Computed values

formula  symmetry  case  method  remark  result
ScPtAl  Pnma  (001) surface, 15.0 Å film  r²SCAN  -  surface energy σ 1.72 J/m2
Ni12ZnSb3  P4/mmm, tetragonal  Ag substitutional on Ni (site 3 of 5), with 4.17% silver  GGA-PBEsol  -  density of states within about 0.4 eV of the Fermi energy 0.772 states/eV per atom
MnSn2O2Cl2  -  nanosheet  HSE06  -  computed widest DOS gap near the Fermi level EF 3.261 eV; computed ε(lowest unoccupied) − ε(highest occupied) 3.261 eV; maximum site-projected spin moment 4.556 μB
Cs2Mn3Te4  Ibam  -  MS-PBEl  not the ground state  computed widest DOS gap near the Fermi level EF 0.971 eV; computed ε(lowest unoccupied) − ε(highest occupied) 0.971 eV
MoRuAl4 (010)  Cmmm, orthorhombic  12.7 Å thick  GGA-PBEsol  -  computed energy band gap 0.00 eV
MgZr3N4  I4/mmm, tetragonal  P substitutional on N (next to 2 Mg and 4 Zr), sublattice concentration 1/20  BEEF-vdW  doubtful: it includes the strain energy of another functional's geometry  ΔE_sub 2.83 eV
W8Ge2GaSi13  I4mm, tetragonal  near pair  GGA-PBEsol  -  density of states within about 0.4 eV of the Fermi energy 0.204 states/eV per atom
Ba2RhAgN  P4/mmm  -  r²SCAN  -  density of states within about 0.4 eV of the Fermi energy 0.389 states/eV per atom
LaY3Ag2  P4/mmm, tetragonal  -  GGA-PBEsol  -  volume per atom 26.3 Å3/atom
C3NH5Br  P-1  sheet, 2 layers  rVV10  -  conduction band minimum below the vacuum level 3.16 eV
CaMnF6  P312  Bi substituting for Ca, 1 in 6  r²SCAN  doubtful: two programs disagree under PBEsol  ΔE_sub 5.77 eV
Ru2CoCu4Al  R3m, rhombohedral  -  r²SCAN  -  density of states within about 0.4 eV of the Fermi energy 0.543 states/eV per atom; spin polarisation of the electronic states near the Fermi level -7.31 %; maximum site-projected spin moment 2.110 μB